First-principles data

compound & functional & E$_{a}$ relative to separately adsorbed reactants [eV] \\
\hline
reaction Ru(CH3)Cp(CO)2* + O* → Ru(CH2)Cp(CO)2* + OH* on Ru(0001) & RPBE//rev-vdW-DF2 & 1.41 \\